First-principles data

compound; symmetry; system; theory; remark; result
Ta3CN2; Amm2; (010) surface, 9.1 Å film; rev-vdW-DF2; -; near-Fermi-level density of states (DOS, window half-width ≈ 0.2 eV) 0.470 states/eV per atom
Ag(10-11) surface; R-3m; slab thickness = 7.4 Å; LDA; -; near-Fermi-level density of states (DOS, window half-width ≈ 0.2 eV) 0.284 states/eV per atom
Si-II(001) surface; -; slab thickness = 9.8 Å; RPBE; doubtful; near-Fermi-level density of states (DOS, window half-width ≈ 0.2 eV) 0.375 states/eV per atom
Co5Ge2Si3; P4/mmm; -; r2SCAN; -; "near-Fermi-level density of states (DOS, window half-width ≈ 0.2 eV) 0.305 states/eV per atom; near-EF spin polarization -10.65 %; largest single-site spin moment (m_max) 0.917 μ_B"
Cr2C; P-3m1; (10-10) surface, 4.9 Å film; PBEsol; doubtful; near-Fermi-level density of states (DOS, window half-width ≈ 0.2 eV) 1.004 states/eV per atom
Ni₃Al₄(001) surface; C2/m; slab thickness = 13.6 Å; PBEsol; -; near-Fermi-level density of states (DOS, window half-width ≈ 0.2 eV) 0.507 states/eV per atom
AgInCuSn(100) surface; Pmn2₁; slab thickness = 6.2 Å; r²SCAN+rVV10; doubtful; near-Fermi-level density of states (DOS, window half-width ≈ 0.2 eV) 0.391 states/eV per atom
Ag3Sn; -; (100) film, about 7 Å thick, with Au for the outermost Ag; SCAN; doubtful; near-Fermi-level density of states (DOS, window half-width ≈ 0.2 eV) 0.334 states/eV per atom
AgAuCd₂Sb₂(11-20) surface; R3m; slab thickness = 7.1 Å; PBE; -; near-Fermi-level density of states (DOS, window half-width ≈ 0.2 eV) 0.421 states/eV per atom
RbCd₄As₃(11-20) surface; R-3m; slab thickness = 6.7 Å; PBE; doubtful; near-Fermi-level density of states (DOS, window half-width ≈ 0.2 eV) 0.133 states/eV per atom
Ru₂Rh(001) surface; C2/m; slab thickness = 12.3 Å; r2SCAN; -; near-Fermi-level density of states (DOS, window half-width ≈ 0.2 eV) 1.123 states/eV per atom
TaAsCl; R3m; sheet, 3 layers; rev-vdW-DF2; -; near-Fermi-level density of states (DOS, window half-width ≈ 0.2 eV) 0.531 states/eV per atom